{"formula": "mullite-type Fe4Bi2O9", "xc": "PBE0", "remark": "in its own antiferromagnetic order", "net magnetic moment μ [μB/atom]": 0.00}